Calculated properties

| Compound | Symmetry | System | observed | Functional | Result |
|---|---|---|---|---|---|
| tetragonal K3W2Mo4As6 | I4/mmm, tetragonal | - | - | r2SCAN | formation energy -0.34 eV atom⁻¹ |
| hexagonal V3B4As | P-6m2, hexagonal | - | - | r2SCAN | magnetic moment per atom 0.00 μB per atom |
| rock-salt SrPo | - | - | - | r²SCAN+rVV10 | calculated energy gap 1.91 eV |
| orthorhombic Yb8Si11 | Imm2, orthorhombic | - | - | r²SCAN+rVV10 | formation energy -0.68 eV atom⁻¹ |
| orthorhombic CrOCl | Pmmn, orthorhombic | compare: mixture | - | PBEsol against the same mixture | PBEsol energy relative to the mixture of competing phases 44 meV/atom |
| YRh2B2C | I4/mmm | - | - | r2SCAN | calculated energy gap 0.00 eV |
| orthorhombic BaNi2Ga3 | Cmcm, orthorhombic | - | - | r2SCAN | volume 17.7 Å³/atom |
| rhombohedral Cu3RhCl6 | R3, rhombohedral | - | - | PBEsol | D_calc 3.97 g/cm³ |
| tetragonal CuAlS2 | P-4m2, tetragonal | - | - | r2SCAN | formation energy -0.96 eV atom⁻¹ |
| P-doped Si (30 nm, 1×10²¹ cm⁻³) on B-doped Si (1×10¹⁷ cm⁻³) annealed for 0.0025 s at 1250 °C | - | - | - | VASP (LDA) | dopant drive-in distance 10.8 nm; sheet resistance 141 Ω/sq; slope of the dopant profile at the junction 0.931 nm/decade; electrically active surface concentration 44.4 10¹⁹ cm⁻³ |
| tetragonal LiAg2PO4 | I-4, tetragonal | N dopant on an O site (N_O) | - | the study of a defect (r²SCAN, against HSE06's band edges) | defect formation energy at mid-gap under the most favorable growth conditions 4.17 eV |
| monoclinic Ca5S3Cl4 | C2/m, monoclinic | Na dopant on a Ca site (Na_Ca) | - | r²SCAN, against HSE06's band edges | donor CTL below the CB minimum 4.51 eV; height of the impurity acceptor level above the valence-band edge 1.25 eV; depth ΔE of the deepest defect level from the closer of E_c and E_v 1.25 eV |
| (11-23) hR24-WB3 surface | - | - | - | r2SCAN | γ_surf 3.02 J/m² |
| hexagonal BaMo3P3 | P63/m, hexagonal | - | - | PBE | volume 21.6 Å³/atom |
| tetragonal MgH2 | - | - | formation enthalpy = -74.5 kJ/mol (rutile type, 298 K) | r2SCAN | formation energy -0.27 eV atom⁻¹ |
| hexagonal LuOsGe | P-62m, hexagonal | - | - | r2SCAN | volume 17.2 Å³/atom |